{"compound": "TlLaGeSe4", "space_group": "Pbca", "system": "Sb on Ge's site", "method": "HSE06", "transition level ε(-1/+1) measured from the VBM [eV]": 1.19, "transition level ε(-1/+1) measured down from the CBM [eV]": 0.80}
{"compound": "monoclinic wolframite NbScO4", "system": "O_i", "method": "r2SCAN with HSE06 band edges", "transition level ε(+1/+2) measured from the VBM [eV]": 0.96, "transition level ε(+1/+2) measured down from the CBM [eV]": 4.17, "transition level ε(0/+1) measured from the VBM [eV]": 1.28, "transition level ε(0/+1) measured down from the CBM [eV]": 3.85, "transition level ε(-2/0) measured from the VBM [eV]": 2.45, "transition level ε(-2/0) measured down from the CBM [eV]": 2.68}
{"compound": "tetragonal UP4S12", "space_group": "I41/a", "system": "(100) facet, top layer PS, then S", "method": "r2SCAN+rVV10", "sphere-integrated magnetic moment of the topmost uranium atoms [μ_B]": 1.89}
{"compound": "olivine-type Mg2SiS4", "space_group": "Pnma", "system": "(201) surface, ending in S over half a plane of Mg, MgS and S", "method": "r2SCAN", "surface energy γ [J/m²]": 0.53}